| crystal | symmetry | case | method | remark | result |
|---|---|---|---|---|---|
| Ta3MoZn2C2 | P3m1 | - | DFT (PBEsol) | - | formation energy -0.35 eV per atom |
| MgCdZnSe3 | R3m | - | HSE06 hybrid DFT | - | V/N 26.2 A^3/atom |
| TaIr2 | P2/m | - | BEEF-vdW | - | DOS near EF (about ±0.4 eV) 0.525 states/eV per atom |
| Ga2Se2Te | R-3m | +1% biaxial strain in the (0001) plane | MGGAC | - | DOS near EF (about ±0.2 eV) 0.225 states/eV per atom |
| D022 VNi3 | I4/mmm | +1.5% biaxial strain in the (001) plane | HSE06 hybrid DFT | - | frequency of the lowest Γ-point optical mode (negative values denote imaginary frequencies) 189.8 cm-1 |
| Sc2InC | R-3m | - | HSE06 hybrid DFT | - | frequency of the lowest Γ-point optical mode (negative values denote imaginary frequencies) 86.50 cm-1 |
| K2NiF4-type Sr2MnO4 | - | -1.2% biaxial strain in the (100) plane | HSE06 hybrid DFT | not the ground state | magnetic moment 0.43 μB/atom |
| TiMoSi2 | Pmm2 | - | PET-MAD-S 1.6 (machine-learned potential) | - | arithmetic mean of the Voigt and Reuss shear moduli 81.13 GPa; Hill-averaged Young's modulus 208.5 GPa; Poisson's ratio (Hill) 0.285; longitudinal wave velocity of the polycrystalline aggregate 6.868 km/s; transverse sound velocity vt of the polycrystalline aggregate 3.766 km/s; elastic Debye temperature θD 512.5 K |
| TiV2Ru | F-43m | - | DFT (PBEsol) | - | elastic Debye temperature θD 411.1 K |
| Hf2SnO6 | P-31m | - | RPA@r2SCAN | - | formation energy -3.00 eV per atom |
| Cd5SSe3Te | Imm2 | - | HSE06 hybrid DFT | - | theoretical bandgap energy 1.36 eV |
| ordered CdSn0.5Si0.5As2 | I-42m | - | PET-MAD-S 1.6 (machine-learned potential) | without LO-TO splitting | top zone-centre optical mode 378 cm-1 |
| RbBaSb | F-43m | - | r2SCAN+rVV10 | doubtful: it includes the strain energy of another functional's geometry | formation energy -0.90 eV per atom |
| SrO | P63/mmc | started as wurtzite | HSE06 hybrid DFT | doubtful: it includes the strain energy of another functional's geometry | E − E_rocksalt 63.70 meV/atom |
| ordered PbS0.25Se0.5Te0.25 | P2/m | -1.6% biaxial strain in the (001) plane | r2SCAN meta-GGA | without LO-TO splitting | top zone-centre optical mode 167 cm-1 |
| ordered Ga0.75Al0.25P0.5Sb0.5 | R3m | +2.4% uniaxial strain along [11-20] | vdW-DF2 | - | V/N 27.8 A^3/atom |
| V2PdN | R3m | - | DFT (PBEsol) | - | elastic Debye temperature θD 528.1 K |
| SrMgTiPt2 | I-4m2 | - | PET-OMat-S (machine-learned potential) | - | c44 30.14 GPa; Poisson's ratio (Hill) 0.338; longitudinal wave velocity of the polycrystalline aggregate 3.831 km/s; transverse sound velocity vt of the polycrystalline aggregate 1.896 km/s; elastic Debye temperature θD 228.1 K |
| ordered Zr1.5Ti0.5NbN3 | P3m1 | - | r2SCAN+SOC | - | theoretical bandgap energy 0.00 eV |
| MoFe2InN | P4/mmm | - | DFT-LDA | - | magnetic moment 0.76 μB/atom |
| AgZn2AlTe4 | I-42m | at 1.5 GPa | HSEsol | - | theoretical bandgap energy 2.15 eV |
| ordered Hf2.5Ti0.5In | C222 | - | r2SCAN+D3(BJ)-ATM | doubtful: the average over energy may be far from the value at the Fermi level itself, and can even change the other way | DOS near EF (about ±0.4 eV) 0.805 states/eV per atom |
| ZnAl2GeN4 | Pm | - | HSE06 hybrid DFT | - | theoretical direct band gap 2.986 eV |
| Ti3Cu2NiGaAl2 | Amm2 | - | SevenNet-0 (machine-learned potential) | doubtful: it relaxed to a cell whose proportions differ from the given one's by over 8% | arithmetic mean of the Voigt and Reuss shear moduli 29.24 GPa; Hill-averaged Young's modulus 81.43 GPa; Poisson's ratio (Hill) 0.392; longitudinal wave velocity of the polycrystalline aggregate 5.325 km/s; transverse sound velocity vt of the polycrystalline aggregate 2.242 km/s; elastic Debye temperature θD 310.5 K |
| Au3Ag | P-6m2 | - | DFT (PBEsol) | - | DOS near EF (about ±0.2 eV) 0.293 states/eV per atom; average Fermi velocity 12.40 10⁵ m/s; direction-averaged Drude plasma frequency 8.479 eV; ħω_p,ab 8.870 eV; intraband plasma frequency ωp (E ∥ c) 7.639 eV; ρ0λ averaged over transport directions 8.714 10⁻¹⁶ Ω m² |
| Si3Ge11 | R3m | - | r2SCAN meta-GGA | - | frequency of the lowest Γ-point optical mode (negative values denote imaginary frequencies) 41.56 cm-1; orientation-averaged phonon thermal conductivity at room temperature 41.69 W/mK; phonon thermal conductivity κph in the plane normal to c at room temperature 47.31 W/mK; κL along the c axis at room temperature 30.45 W/mK; average lattice thermal conductivity of the isotopically pure crystal at room temperature 48.44 W/mK |
| ordered Ba0.75Ca0.25Te | Cmmm | +2% biaxial strain in the (001) plane | r2SCAN meta-GGA | - | lattice parameter along the a axis 9.964 Å; unit-cell parameter b 14.08 Å; unit cell dimension c 4.814 Å; density 4.732 g/cm3; mean nearest-neighbour distance 3.423 Å; smallest first-neighbour distance of calcium 3.345 Å |
| HfZr2Ni3 | P4/mmm | - | MS0 | - | DOS near EF (about ±0.4 eV) 0.996 states/eV per atom |
| Ru2IrNi2Al5 | P4mm | - | r2SCAN-L | doubtful: it includes the strain energy of another functional's geometry | formation energy -0.74 eV per atom |
| Cr3N | P-6m2 | - | HISS | - | magnetic moment 1.76 μB/atom |
| MgYGaO4 | Imma | - | DFT (PBEsol) | - | bulk modulus B0 154 GPa |
| AgGeP2 | I-42d | - | MACE-MPA-0 (machine-learned potential) | - | c44 27.59 GPa; Poisson's ratio (Hill) 0.351; longitudinal wave velocity of the polycrystalline aggregate 4.298 km/s; transverse sound velocity vt of the polycrystalline aggregate 2.062 km/s; elastic Debye temperature θD 248.4 K |